Relaxed structures from a DFT study of Ti on Ga's site at the threading mixed (a+c) dislocation in GaN (P63mc)

They can include metastable forms and reference structures, such as a clean host or a free molecule. Learned potentials proposed many of the starting structures, and made any amorphous part.

The defect in the dipole's cell (Ga335N336Ti, net moment 1 μB), relaxed in r2SCAN:
672
Lattice="19.2073 -19.3712 2.4399 18.9034 19.3712 -3.2153 0 0 10.3674" pbc="T T T"
N 16.954 11.994 -1.87
N 21.712 9.215 -1.773
N 20.169 11.985 -1.758
N 23.337 11.996 -1.791
N 15.478 14.843 -1.817
N 18.726 14.77 -1.662
Ga 13.678 10.163 -1.555
N 21.92 14.763 -1.637
Ga 28.038 7.463 -1.49
N 17.45 17.576 -1.45
Ga 26.449 10.168 -1.364
N 20.626 17.537 -1.435
Ga 16.895 10.118 -1.278
Ga 15.338 12.947 -1.322
Ga 24.918 7.424 -1.194
Ga 23.301 10.159 -1.176
Ga 24.936 12.918 -1.183
Ga 26.637 4.716 -1.122
Ga 18.551 7.35 -1.14
Ga 21.762 7.388 -1.083
Ga 20.116 10.133 -1.148
Ga 18.573 12.899 -1.131
Ga 21.774 12.907 -1.09
Ga 17.153 15.702 -1.006
Ga 20.343 4.613 -0.91
Ga 23.522 4.647 -0.935
Ga 20.357 15.673 -0.941
Ga 28.596 2.093 -0.812
Ga 32.181 1.263 -0.651
Ga 25.462 1.912 -0.692
Ga 19.08 18.454 -0.718
Ga 35.315 0.99 -0.64
Ga 19.145 1.824 -0.619
Ga 22.305 1.866 -0.628
Ga 30.314 -0.534 -0.512
Ga 21.062 -0.926 -0.291
Ga 24.222 -0.89 -0.32
Ga 27.361 -0.81 -0.342
N 7.076 4.64 -0.281
N 32.542 4.791 -0.323
Ga 12.85 0.54 -0.124
Ga 34.173 3.79 -0.082
N 10.351 4.574 -0.113
N 8.86 7.393 -0.064
Ga 26.214 -3.635 0.022
Ga 9.879 0.842 0.031
Ga 3.56 0.919 0.047
Ga 6.727 0.912 0.038
N 31.307 -4.398 0.109
N 10.523 10.203 0.096
Ga 29.488 -3.568 0.235
N 12.118 7.321 0.218
Ga 16.795 -3.795 0.322
Ga 5.44 3.695 0.261
Ga 8.651 3.663 0.33
N 29.573 4.797 0.305
N 13.714 4.407 0.402
N 13.723 10.177 0.418
Ga 7.208 6.467 0.453
N 27.986 7.471 0.451
Ga 11.925 3.575 0.557
Ga 10.427 6.411 0.639
N 15.33 7.281 0.59
N 26.407 10.185 0.58
N 15.375 12.966 0.645
Ga 31.274 -6.293 0.72
N 12.203 -4.764 0.731
N 16.918 10.121 0.688
Ga 15.4 -6.578 0.84
Ga 31.192 4.069 0.802
N 26.609 4.687 0.823
N 18.569 7.329 0.823
N 24.898 7.417 0.752
N 20.117 10.134 0.809
N 23.281 10.167 0.774
N 18.573 12.916 0.829
N 24.894 12.947 0.766
N 10.642 -7.427 0.891
N 17.134 4.503 0.93
Ga 29.61 6.609 0.918
N 21.765 7.374 0.872
Ga 12.082 9.203 0.863
N 21.75 12.928 0.864
N 33.485 -1.651 0.994
N 23.532 4.622 1.017
Ga 13.674 6.287 1.016
N 17.133 15.727 0.955
N 20.323 15.704 1.016
Ga 13.845 -9.257 1.084
N 28.639 2.005 1.14
N 20.369 4.581 1.05
Ga 28.019 9.277 1.074
Ga 13.695 12.052 1.067
N 7.549 -7.383 1.24
Ga 13.846 -4.055 1.191
Ga 33.132 -3.532 1.244
Ga 15.277 9.172 1.187
N 19.042 18.493 1.235
Ga 12.275 -6.575 1.341
N 9.223 -4.661 1.269
N 35.328 1.043 1.319
N 32.198 1.364 1.291
N 19.172 1.779 1.34
N 22.336 1.833 1.329
N 25.495 1.873 1.266
Ga 26.508 6.531 1.327
Ga 24.881 9.249 1.347
Ga 16.934 11.98 1.346
N 30.3 -0.569 1.409
N 16.014 1.634 1.356
Ga 28.207 3.834 1.429
Ga 16.955 6.399 1.405
Ga 18.512 9.198 1.403
Ga 23.339 11.992 1.442
Ga 15.449 14.798 1.394
Ga 10.689 -9.228 1.511
N 6.156 -4.605 1.496
Ga 23.377 6.479 1.524
Ga 21.719 9.225 1.457
Ga 20.157 11.976 1.468
N 11.2 -1.982 1.566
N 24.248 -0.927 1.635
N 27.378 -0.859 1.609
Ga 15.615 3.506 1.593
Ga 20.194 6.45 1.551
Ga 18.701 14.744 1.559
Ga 21.901 14.746 1.592
N 8.055 -1.847 1.683
N 14.764 -1.366 1.707
N 17.907 -1.058 1.727
N 21.087 -0.966 1.666
Ga 35.141 -0.847 1.734
Ga 18.818 3.652 1.748
Ga 25.147 3.734 1.686
Ga 9.161 -6.498 1.784
N 4.892 -1.831 1.757
N 12.833 0.57 1.806
Ga 22.005 3.698 1.772
N 34.14 3.876 1.832
Ga 17.429 17.535 1.775
Ga 20.6 17.512 1.792
Ga 10.828 -3.819 1.852
N 23.037 -3.713 1.947
Ga 32.118 -0.575 1.877
N 19.878 -3.749 2.024
N 26.244 -3.678 1.984
N 3.586 0.944 2.003
N 6.752 0.94 1.992
N 9.895 0.883 1.983
Ga 23.971 0.949 2.048
Ga 27.148 1.028 1.983
Ga 30.312 1.396 1.991
N 23.064 -14.725 2.121
Ga 7.763 -3.706 2.135
Ga 17.674 0.829 2.108
Ga 20.81 0.91 2.082
Ga 33.809 2.019 2.134
N 19.893 -14.718 2.188
N 21.625 -6.487 2.191
N 24.818 -6.462 2.172
N 29.511 -3.577 2.18
N 5.466 3.719 2.219
N 21.628 -11.979 2.27
N 24.826 -11.971 2.251
N 23.27 -9.226 2.262
N 26.486 -9.202 2.319
N 28.057 -6.408 2.321
N 16.773 -3.88 2.259
Ga 4.627 -3.69 2.252
Ga 29.045 -1.687 2.345
Ga 14.655 0.577 2.252
N 8.682 3.698 2.293
N 16.765 -14.648 2.375
N 18.472 -11.964 2.433
N 20.094 -9.244 2.362
N 18.477 -6.534 2.377
Ga 19.56 -1.882 2.443
Ga 22.722 -1.841 2.386
Ga 25.885 -1.794 2.378
Ga 12.878 -1.398 2.409
Ga 9.703 -1.002 2.386
Ga 6.516 -0.93 2.45
N 7.231 6.486 2.413
Ga 19.596 -18.449 2.519
Ga 16.394 -2.033 2.536
Ga 3.343 -0.923 2.485
N 11.958 3.596 2.515
N 16.939 -9.249 2.626
N 31.09 3.779 2.609
N 10.463 6.429 2.605
Ga 21.47 -15.684 2.721
N 31.341 -6.299 2.698
Ga 21.496 -4.621 2.692
Ga 24.672 -4.586 2.667
Ga 11.562 1.7 2.715
Ga 2.036 1.847 2.728
Ga 8.382 1.818 2.724
Ga 5.207 1.85 2.709
Ga 18.329 -15.672 2.829
N 15.333 -11.924 2.762
Ga 23.239 -7.372 2.845
N 15.341 -6.554 2.779
Ga 27.927 -4.505 2.794
N 12.118 9.194 2.836
Ga 20.061 -12.916 2.941
Ga 23.221 -12.909 2.852
Ga 21.697 -10.153 2.939
Ga 24.874 -10.128 2.911
Ga 26.442 -7.332 2.899
Ga 18.392 -4.679 2.863
Ga 7.097 4.613 2.94
Ga 32.686 4.733 2.908
N 29.552 6.543 2.853
Ga 28.084 -10.116 3.035
N 13.787 -9.232 3.024
Ga 20.091 -7.407 2.954
N 13.727 -3.776 3.009
N 13.736 6.296 2.994
N 27.972 9.246 3.015
N 13.718 12.061 3.041
Ga 18.554 -10.158 3.123
Ga 29.679 -7.277 3.135
Ga 10.358 4.531 3.1
Ga 16.937 -12.876 3.182
N 12.199 -11.883 3.222
Ga 16.971 -7.432 3.241
N 33.114 -3.531 3.194
Ga 8.85 7.377 3.152
N 15.309 9.169 3.159
N 12.213 -6.522 3.281
Ga 15.319 -4.715 3.335
Ga 31.363 -4.432 3.349
N 26.455 6.487 3.27
N 24.854 9.232 3.294
Ga 10.489 10.19 3.308
N 16.957 11.989 3.314
N 28.111 3.745 3.363
N 16.981 6.378 3.371
Ga 12.08 7.296 3.428
N 18.527 9.193 3.365
N 21.713 9.214 3.41
N 20.171 11.983 3.425
N 23.338 11.995 3.392
N 15.485 14.829 3.364
Ga 15.416 -10.13 3.459
N 10.635 -9.2 3.452
N 15.543 3.52 3.528
N 20.184 6.426 3.508
N 23.343 6.447 3.475
N 18.729 14.766 3.522
N 21.921 14.762 3.546
Ga 13.827 -12.774 3.623
N 25.078 3.68 3.633
Ga 13.759 4.418 3.641
Ga 29.71 4.751 3.572
Ga 13.678 10.161 3.629
Ga 13.84 -7.436 3.679
N 9.102 -6.459 3.727
N 35.113 -0.812 3.684
N 18.772 3.621 3.706
N 21.953 3.656 3.726
Ga 28.048 7.451 3.698
N 20.629 17.534 3.748
N 17.456 17.566 3.734
N 10.734 -3.736 3.788
N 32.099 -0.53 3.807
Ga 15.297 7.289 3.801
Ga 26.452 10.164 3.82
Ga 12.264 -10.094 3.887
N 27.07 0.966 3.942
N 30.218 1.269 3.909
Ga 16.896 10.115 3.906
Ga 15.341 12.939 3.861
Ga 12.349 -4.722 3.976
N 20.754 0.861 4.035
N 23.902 0.894 4.003
Ga 18.551 7.349 4.044
Ga 24.919 7.424 3.99
Ga 20.117 10.132 4.035
Ga 23.302 10.158 4.008
Ga 24.938 12.916 4.001
Ga 10.706 -7.409 4.136
N 7.698 -3.658 4.081
N 17.624 0.79 4.057
N 33.818 2.093 4.076
Ga 17.088 4.555 4.143
Ga 26.628 4.714 4.071
Ga 21.762 7.388 4.102
Ga 18.574 12.896 4.053
Ga 21.775 12.906 4.094
N 4.577 -3.652 4.204
Ga 33.462 -1.707 4.209
N 14.617 0.55 4.185
Ga 17.154 15.694 4.178
Ga 20.358 15.671 4.243
N 22.669 -1.893 4.34
N 25.834 -1.854 4.333
N 28.968 -1.79 4.3
N 12.824 -1.324 4.344
N 9.644 -0.951 4.346
Ga 20.341 4.613 4.274
Ga 23.518 4.647 4.251
N 19.508 -1.936 4.397
N 3.295 -0.883 4.439
N 6.46 -0.884 4.405
Ga 28.58 2.074 4.382
N 19.616 -18.416 4.475
Ga 7.575 -7.384 4.481
Ga 9.252 -4.687 4.513
N 16.391 -2.11 4.487
Ga 35.315 0.976 4.542
Ga 25.455 1.909 4.491
Ga 19.082 18.45 4.464
N 21.445 -4.662 4.644
N 24.642 -4.622 4.627
Ga 32.108 1.38 4.594
Ga 15.989 1.712 4.578
Ga 19.144 1.824 4.564
Ga 22.303 1.866 4.556
N 21.49 -15.66 4.673
Ga 6.15 -4.622 4.731
Ga 30.334 -0.56 4.653
N 11.499 1.783 4.673
N 1.991 1.888 4.682
N 5.164 1.89 4.664
N 8.342 1.865 4.681
N 18.338 -15.637 4.777
N 23.23 -12.892 4.806
N 23.219 -7.388 4.8
N 18.316 -4.735 4.807
N 27.915 -4.561 4.763
Ga 11.148 -2.069 4.799
Ga 27.366 -0.817 4.842
N 32.62 4.851 4.82
N 20.054 -12.899 4.89
N 21.683 -10.15 4.89
N 24.879 -10.125 4.869
N 20.046 -7.426 4.901
N 26.445 -7.35 4.863
Ga 8.024 -1.882 4.91
Ga 14.736 -1.282 4.944
Ga 17.887 -0.994 4.948
Ga 21.063 -0.926 4.892
Ga 24.224 -0.891 4.863
N 7.078 4.64 4.902
N 28.108 -10.116 5
Ga 4.864 -1.854 4.986
Ga 34.181 3.791 5.027
N 16.909 -12.85 5.121
N 18.519 -10.155 5.067
N 29.714 -7.296 5.109
Ga 12.85 0.54 5.06
N 10.351 4.574 5.071
N 8.861 7.393 5.12
Ga 18.075 -17.501 5.235
N 16.904 -7.46 5.184
Ga 23.013 -3.679 5.174
Ga 26.215 -3.638 5.206
Ga 9.88 0.841 5.215
Ga 3.562 0.918 5.231
Ga 6.728 0.912 5.221
N 15.203 -4.805 5.272
N 31.31 -4.403 5.296
Ga 19.866 -3.707 5.257
N 10.523 10.202 5.28
Ga 19.951 -14.754 5.421
Ga 23.102 -14.752 5.35
N 15.363 -10.142 5.398
Ga 21.626 -6.46 5.424
Ga 24.801 -6.434 5.398
Ga 29.486 -3.57 5.418
Ga 5.442 3.694 5.445
N 12.119 7.321 5.402
N 13.771 -12.806 5.547
Ga 21.66 -11.99 5.503
Ga 24.837 -11.98 5.477
Ga 23.276 -9.216 5.491
Ga 26.473 -9.197 5.541
Ga 28.021 -6.388 5.54
Ga 16.795 -3.794 5.506
Ga 8.652 3.663 5.514
N 29.606 4.793 5.508
Ga 16.864 -14.697 5.626
Ga 20.122 -9.235 5.599
N 13.766 -7.469 5.619
Ga 18.5 -6.503 5.618
N 13.715 4.407 5.586
Ga 7.209 6.467 5.636
N 28 7.467 5.635
N 13.723 10.176 5.602
Ga 18.528 -11.98 5.673
Ga 11.926 3.575 5.741
N 12.204 -10.124 5.825
Ga 31.23 3.838 5.768
Ga 10.428 6.411 5.822
N 15.331 7.281 5.774
N 26.41 10.184 5.764
N 15.375 12.964 5.829
Ga 16.991 -9.254 5.868
Ga 31.274 -6.297 5.904
N 12.203 -4.765 5.914
N 24.903 7.415 5.936
N 16.919 10.12 5.872
N 24.894 12.947 5.95
Ga 15.409 -11.951 6.011
Ga 15.4 -6.579 6.024
N 26.616 4.683 6.012
N 18.57 7.329 6.007
Ga 12.082 9.202 6.047
N 20.117 10.134 5.993
N 23.282 10.166 5.958
N 18.572 12.917 6.013
N 21.75 12.928 6.048
N 10.642 -7.429 6.075
N 17.134 4.504 6.114
Ga 29.633 6.586 6.09
N 21.767 7.374 6.056
N 17.13 15.729 6.139
N 33.495 -1.684 6.166
N 20.37 4.581 6.234
N 23.534 4.621 6.202
Ga 13.674 6.287 6.2
N 20.322 15.705 6.199
Ga 13.846 -9.258 6.267
N 28.638 1.989 6.337
Ga 28.023 9.272 6.254
Ga 13.694 12.052 6.251
N 7.55 -7.385 6.424
Ga 13.845 -4.056 6.374
Ga 33.132 -3.555 6.415
N 25.491 1.871 6.449
Ga 15.278 9.172 6.371
N 19.037 18.496 6.418
Ga 12.275 -11.918 6.47
Ga 12.275 -6.577 6.525
N 9.223 -4.662 6.453
N 35.359 1.017 6.502
N 32.238 1.258 6.549
N 16.014 1.634 6.54
N 19.172 1.78 6.523
N 22.335 1.833 6.513
Ga 26.518 6.529 6.506
Ga 24.883 9.248 6.53
Ga 16.934 11.979 6.531
N 30.303 -0.603 6.589
Ga 28.241 3.839 6.59
Ga 16.955 6.399 6.589
Ga 18.512 9.198 6.587
Ga 21.72 9.225 6.64
Ga 23.34 11.992 6.626
Ga 15.448 14.795 6.578
Ga 10.691 -9.231 6.695
N 6.157 -4.606 6.68
N 11.2 -1.982 6.749
Ga 20.195 6.45 6.734
Ga 23.38 6.479 6.707
Ga 20.157 11.977 6.651
Ga 18.7 14.746 6.743
N 21.087 -0.965 6.849
N 24.247 -0.927 6.819
N 27.376 -0.861 6.793
Ga 15.615 3.506 6.777
Ga 21.9 14.747 6.775
N 4.893 -1.832 6.941
N 8.055 -1.848 6.867
N 14.765 -1.365 6.891
N 17.908 -1.057 6.91
Ga 35.142 -0.865 6.915
Ga 18.818 3.652 6.931
Ga 25.153 3.733 6.869
Ga 9.161 -6.5 6.968
Ga 10.828 -3.819 7.036
N 12.833 0.57 6.989
Ga 22.007 3.699 6.956
N 34.161 3.839 6.952
Ga 17.423 17.54 6.959
Ga 20.597 17.514 6.975
N 23.037 -3.713 7.131
Ga 32.127 -0.634 7.06
Ga 30.311 1.33 7.15
N 18.035 -17.455 7.189
N 19.879 -3.748 7.208
N 26.244 -3.68 7.168
N 3.59 0.942 7.186
N 6.754 0.94 7.176
N 9.895 0.883 7.166
Ga 23.969 0.949 7.232
Ga 27.141 1.026 7.167
N 23.069 -14.725 7.304
Ga 7.763 -3.706 7.318
Ga 17.674 0.83 7.292
Ga 20.809 0.911 7.265
Ga 33.845 1.985 7.282
N 19.904 -14.719 7.37
N 24.827 -11.971 7.435
N 23.27 -9.226 7.445
N 21.626 -6.486 7.375
N 24.818 -6.462 7.356
N 16.774 -3.878 7.443
Ga 4.627 -3.691 7.436
N 29.51 -3.585 7.366
Ga 14.655 0.578 7.436
N 5.468 3.719 7.403
N 21.631 -11.979 7.453
N 20.096 -9.242 7.546
N 26.487 -9.203 7.503
N 28.056 -6.411 7.505
Ga 29.036 -1.698 7.529
N 8.683 3.698 7.477
N 16.805 -14.644 7.562
N 18.479 -11.96 7.618
N 18.479 -6.531 7.561
Ga 19.56 -1.882 7.626
Ga 22.721 -1.841 7.569
Ga 25.882 -1.796 7.561
Ga 12.879 -1.399 7.592
Ga 9.703 -1.002 7.57
Ga 6.517 -0.93 7.633
N 7.231 6.487 7.596
Ga 19.598 -18.451 7.7
Ga 16.395 -2.032 7.72
Ga 3.344 -0.924 7.669
N 11.959 3.596 7.699
N 31.146 3.948 7.725
N 16.945 -9.241 7.81
N 10.464 6.429 7.789
Ga 21.476 -15.685 7.903
N 31.341 -6.301 7.881
Ga 21.496 -4.621 7.876
Ga 24.671 -4.587 7.851
Ga 11.562 1.7 7.899
Ga 2.04 1.846 7.911
Ga 5.208 1.85 7.892
Ga 8.382 1.818 7.908
Ga 18.343 -15.677 8.014
Ga 23.223 -12.909 8.035
N 15.347 -11.908 7.953
Ga 23.239 -7.372 8.029
N 15.342 -6.551 7.963
Ga 18.392 -4.677 8.046
Ga 27.925 -4.51 7.977
N 29.541 6.563 8.033
N 12.118 9.195 8.02
Ga 20.063 -12.917 8.123
Ga 21.698 -10.153 8.123
Ga 24.874 -10.128 8.095
Ga 20.091 -7.406 8.138
Ga 26.441 -7.333 8.083
Ga 7.098 4.613 8.124
Ti 32.719 4.676 8.089
Ga 28.084 -10.116 8.218
N 13.79 -9.226 8.207
N 13.727 -3.774 8.192
N 13.736 6.297 8.178
N 27.969 9.253 8.197
N 13.717 12.064 8.225
Ga 18.555 -10.156 8.305
Ga 29.678 -7.279 8.319
Ga 10.358 4.531 8.283
Ga 8.85 7.378 8.336
N 15.308 9.17 8.343
Ga 16.941 -12.875 8.361
N 12.212 -11.877 8.41
Ga 16.973 -7.428 8.425
N 33.115 -3.54 8.373
N 12.213 -6.52 8.464
Ga 15.319 -4.712 8.518
Ga 31.358 -4.433 8.531
N 28.134 3.756 8.532
N 26.454 6.489 8.452
N 18.526 9.194 8.549
N 24.853 9.233 8.477
Ga 10.489 10.191 8.492
Ga 15.42 -10.123 8.64
N 10.637 -9.198 8.636
N 16.981 6.379 8.555
Ga 12.08 7.297 8.612
N 15.543 3.52 8.712
Ga 29.706 4.791 8.742
N 20.184 6.426 8.692
N 23.343 6.447 8.658
Ga 13.834 -12.79 8.79
N 25.086 3.681 8.817
Ga 13.759 4.419 8.825
Ga 13.841 -7.433 8.862
N 9.102 -6.458 8.911
N 35.098 -0.807 8.869
N 18.774 3.622 8.89
N 21.956 3.656 8.91
N 10.733 -3.735 8.972
N 32.075 -0.587 8.999
Ga 15.297 7.289 8.984
Ga 12.268 -10.093 9.067
N 27.086 0.976 9.126
N 30.28 1.348 9.096
Ga 12.35 -4.72 9.16
N 17.624 0.79 9.241
N 20.756 0.861 9.219
N 23.909 0.896 9.187
N 33.814 2.127 9.24
Ga 10.707 -7.408 9.319
N 7.697 -3.657 9.264
Ga 17.089 4.555 9.327
N 4.576 -3.652 9.388
Ga 33.464 -1.734 9.402
N 14.617 0.551 9.369
N 22.668 -1.892 9.524
N 25.833 -1.85 9.516
N 28.964 -1.769 9.48
N 12.824 -1.324 9.528
N 9.644 -0.95 9.529
N 19.508 -1.937 9.581
N 3.292 -0.882 9.623
N 6.459 -0.883 9.589
N 19.627 -18.422 9.657
Ga 7.576 -7.385 9.664
Ga 9.252 -4.687 9.697
N 16.391 -2.11 9.671
N 21.445 -4.663 9.828
N 24.643 -4.621 9.811
Ga 15.989 1.712 9.762
N 5.162 1.89 9.847
N 21.494 -15.661 9.858
Ga 6.15 -4.622 9.915
N 27.916 -4.556 9.947
N 11.498 1.783 9.857
N 1.988 1.888 9.866
N 8.341 1.865 9.865
N 18.35 -15.645 9.966
N 23.231 -12.892 9.99
N 23.219 -7.388 9.984
N 26.445 -7.348 10.047
N 18.315 -4.736 9.991
Ga 11.148 -2.068 9.983
N 20.055 -12.901 10.073
N 21.682 -10.15 10.074
N 24.879 -10.125 10.053
N 20.045 -7.427 10.085
Ga 8.023 -1.881 10.094
Ga 14.736 -1.282 10.128
Ga 17.887 -0.995 10.132
N 28.108 -10.116 10.184
Ga 4.863 -1.853 10.169
N 16.908 -12.862 10.306
N 18.517 -10.159 10.251
N 29.714 -7.294 10.293
Ga 18.089 -17.51 10.416
N 16.902 -7.462 10.368
Ga 19.865 -3.708 10.441
Ga 23.013 -3.678 10.358
Ga 23.104 -14.752 10.534
N 15.202 -4.805 10.456
Ga 19.956 -14.755 10.606
N 15.36 -10.148 10.583
Ga 21.625 -6.461 10.607
Ga 24.801 -6.433 10.582
Ga 21.66 -11.99 10.686
Ga 24.837 -11.979 10.661
Ga 23.276 -9.216 10.675
Ga 26.473 -9.195 10.725
Ga 28.021 -6.385 10.724
Ga 16.866 -14.714 10.793
N 13.762 -12.832 10.752
Ga 20.121 -9.236 10.783
N 13.767 -7.469 10.803
Ga 18.499 -6.504 10.802
Ga 18.528 -11.985 10.855
N 12.205 -10.121 11.008
Ga 16.989 -9.257 11.052
Ga 15.414 -11.954 11.189
Ga 12.259 -11.909 11.653
N 18.031 -17.452 12.372
